DFT results

* KNa2ZnH5 (Immm), -1.5% biaxial strain in the (001) plane, other dimensions held: TASK calculated bandgap energy 2.62 eV